DD-r2SCAN run on β-trisilicon tetranitride, C interstitial defect, total magnetization (μB): 2 for q = 0, 1 for q = -1 finished: generalized coordinate change ΔQ, charge states 0/-1 = 2.89 amu^½ Å, peak atomic displacement for the 0/-1 charge-state pair = 0.37 Å
r2SCAN meta-GGA run on Si (elemental silicon), Mn substitutional, total magnetization (μB): 4 for q = -1, 5 for q = -2 (remark: one charge would lose its carrier to a band) finished: generalized coordinate change ΔQ, charge states -1/-2 = 1.45 amu^½ Å, peak atomic displacement for the -1/-2 charge-state pair = 0.08 Å